Calculated properties

We ran rev-vdW-DF2//r2SCAN+rVV10 on the reaction La(Me2amd)2* + Cl* → La vacancy + LaCl(Me2amd)2(g) (Me2amd = N,N'-dimethylacetamidinate) at a top La atom (originally bonded to 8 Cl) on LaCl₃(101̄0) surface (in-plane supercell area: 1.96 nm2) (remark: not checked against measurements) and found that its E_des of the etch product is 4.21 eV. When a single interstitial In atom in a-W₄N (geometry-optimized from the largest cavities, site average) is calculated with r2SCAN meta-GGA (remark: this method missed its lab check; a learned potential made the glass; a lower path may be missing; other atoms move most in some hops; single hops understate the barrier to diffusion), the lowest hopping barrier (single jump) is 2.71 eV.